formula & system & functional & remark & result \\
\hline
perovskite SrTiO3 with 1 Zr for Ti in 4 formula units & (110) film at 0% biaxial strain, space group P1, pseudocubic axes a ≤ b, single domain at 0 K and fixed strain & LDA & the same calculation in r2SCAN+rVV10 missed its lab check; for one orientation of the dopants; seems to include a switch that may be irreversible; the cell is polar, so this may be a frozen ferroelectric's response; omits the quantum motion that keeps real SrTiO3 non-polar & out-of-plane dielectric constant between fields of ±1 MV/cm 218; out-of-plane ΔP at 1 MV/cm (stiffer polarity) 7.79 μC cm⁻²; stored energy density U (E = 1 MV/cm, out of plane, stiffer polarity) 3.45 J/cm³ \\
rutile-phase TiO2 doped substitutionally with 1 Sc in place of Ti and interstitially with 1 H per 16 formula units & configuration: lowest energy found, geometry: stress-free, space group: P1, axes: ideal rutile with a ≤ b, single domain, 0 K, fixed strain & PBEsol & the same calculation in r2SCAN+rVV10 missed its lab check; the rutile cell can't hold a distortion that may lower it; functionals disagree on how polar it is; seems to include a switch that may be irreversible; the cell is polar, so this may be a frozen ferroelectric's response; undoped rutile TiO2 comes out much too soft & effective k value along c over ±1 MV/cm 310; induced polarization at 1 MV/cm in the stiffer direction along the c axis 17.49 μC cm⁻²; stored energy density at 1 MV/cm along c (stiffer field polarity) 7.58 J/cm³; field-induced polarization at 1 MV/cm along c (softer field polarity) 37.27 μC cm⁻²; dielectric energy storage density at 1 MV/cm along the more polarizable of the +c and −c directions 13.71 J/cm³ \\
anatase TiO2 with 1 Si for Ti in 8 formula units & stress-free, space group P-42m, the ideal anatase cell's axes a ≤ b, single domain at 0 K and fixed strain & LDA & the same calculation in r2SCAN+rVV10 missed its lab check & large-signal permittivity along b over ±1 MV/cm 39.3; field-induced polarization along b at 1 MV/cm 3.39 μC cm⁻²; volumetric capacitive energy density at 1 MV cm⁻¹ along b 1.69 J/cm³ \\
SrTiO3 perovskite & (111) film at +2% biaxial strain, space group Cc, pseudocubic axes a ≤ b ≤ c, single domain at 0 K and fixed strain & r²SCAN+rVV10 with PBEsol's Born charges and ε∞ & this method missed its lab check; functionals give different space groups; seems to include a switch that may be irreversible; the cell is polar, so this may be a frozen ferroelectric's response; omits the quantum motion that keeps real SrTiO3 non-polar & out-of-plane dielectric constant between fields of ±1 MV/cm 187; out-of-plane ΔP at 1 MV/cm (stiffer polarity) 9.95 μC cm⁻²; stored energy density U (E = 1 MV/cm, out of plane, stiffer polarity) 5.38 J/cm³ \\
Hf-alloyed anatase TiO2 with 1 Hf on the Ti sublattice per 8 formula units & (101) film at -2% biaxial strain, space group Cm, the ideal anatase cell's axes, single domain at 0 K and fixed strain & r²SCAN+rVV10 with PBEsol's Born charges and ε∞ & this method missed its lab check & out-of-plane dielectric constant between fields of ±1 MV/cm 66.0; out-of-plane ΔP at 1 MV/cm (stiffer polarity) 5.31 μC cm⁻²; stored energy density U (E = 1 MV/cm, out of plane, stiffer polarity) 2.60 J/cm³ \\
SrTiO3 perovskite & (111) film clamped to the lattice of SrNbO3, space group Cc, pseudocubic axes a ≤ b ≤ c, single domain at 0 K and fixed strain & LDA & the same calculation in r2SCAN+rVV10 missed its lab check; seems to include a switch that may be irreversible; the cell is polar, so this may be a frozen ferroelectric's response; omits the quantum motion that keeps real SrTiO3 non-polar & out-of-plane dielectric constant between fields of ±1 MV/cm 166; out-of-plane ΔP at 1 MV/cm (stiffer polarity) 8.54 μC cm⁻²; stored energy density U (E = 1 MV/cm, out of plane, stiffer polarity) 4.47 J/cm³ \\
Ruddlesden-Popper Ca2ZrO4 & stress-free, space group Pbca, the ideal Ruddlesden-Popper cell's axes a ≤ b, single domain at 0 K and fixed strain & PBEsol & not checked against measurements & large-signal permittivity along b over ±1 MV/cm 24.5; field-induced polarization along b at 1 MV/cm 2.08 μC cm⁻²; volumetric capacitive energy density at 1 MV cm⁻¹ along b 1.03 J/cm³ \\
SrHfO3 perovskite & SG Pnma, relaxed to σij = 0, pseudocubic a ≤ b ≤ c, one domain, 0 K, fixed strain & LDA & not checked against measurements & secant permittivity along a between ±1 MV/cm 29.2; electric-field-induced polarisation in the a direction at 1 MV/cm 2.50 μC cm⁻²; energy-storage density W at E = 1 MV/cm (E ∥ a) 1.25 J/cm³ \\
a (001) superlattice of anatase TiO2 and HfO2 & 1 and 1 cation planes in turn, stress-free, space group C2, the ideal anatase cell's axes a ≤ b, single domain at 0 K and fixed strain & PBEsol & the same calculation in r2SCAN+rVV10 missed its lab check; the cell is polar, so this may be a frozen ferroelectric's response & εr (E ⊥ layers, between ±1 MV/cm) 23.6; induced polarization P_ind (1 MV/cm, E ⊥ layers) 2.00 μC cm⁻²; stored energy density U at 1 MV/cm along the stacking direction 1.00 J/cm³ \\
rutile-phase TiO2 doped substitutionally with 1 Al in place of Ti and interstitially with 1 H per 8 formula units & lowest-energy configuration sampled, (001) thin film at -2% biaxial epitaxial strain, space group P1, axes referred to ideal rutile with a ≤ b, monodomain at 0 K and constant strain & r²SCAN+rVV10 with PBEsol's Born charges and ε∞ & this method missed its lab check; undoped rutile TiO2 comes out much too soft & out-of-plane dielectric constant between fields of ±1 MV/cm 102; out-of-plane ΔP at 1 MV/cm (stiffer polarity) 8.88 μC cm⁻²; stored energy density U (E = 1 MV/cm, out of plane, stiffer polarity) 4.35 J/cm³ \\
rutile TiO2 & (110) film clamped to the lattice of MoO2, space group Imma, the ideal rutile cell's axes a ≤ b, single domain at 0 K and fixed strain & PBEsol & the same calculation in r2SCAN+rVV10 missed its lab check; undoped rutile TiO2 comes out much too soft & out-of-plane dielectric constant between fields of ±1 MV/cm 80.7; out-of-plane induced polarization at 1 MV/cm 7.06 μC cm⁻²; dielectric energy storage density under a field of 1 MV/cm perpendicular to the film 3.46 J/cm³ \\
rutile TiO2 & (111) film strained 50% of the way to the lattice of IrO2, space group C2/m, the ideal rutile cell's axes a ≤ b, single domain at 0 K and fixed strain & r²SCAN+rVV10 with PBEsol's Born charges and ε∞ & this method missed its lab check; its symmetry isn't settled; undoped rutile TiO2 comes out much too soft & out-of-plane dielectric constant between fields of ±1 MV/cm 291; out-of-plane induced polarization at 1 MV/cm 25.68 μC cm⁻²; dielectric energy storage density under a field of 1 MV/cm perpendicular to the film 12.58 J/cm³ \\